Calculated properties

PBEsol run on Cu in Fm-3m, #225, hop of a single Ga impurity into an adjacent Cu vacancy, 2.53 Å hop along (0, 0.5, 0.5) in fractional coordinates (remark: not checked against measurements) finished: activation barrier for the jump = 0.53 eV
r2SCAN run on lanthanum and tantalum co-doped ZrO₂, monoclinic P21/c polymorph, 3.12% and 3.12% of cation sites respectively, fully relaxed Zr₃₀LaTaO₆₄ supercell, one special quasi-random structure (remark: not checked against measurements) finished: direction-averaged optical permittivity = 4.87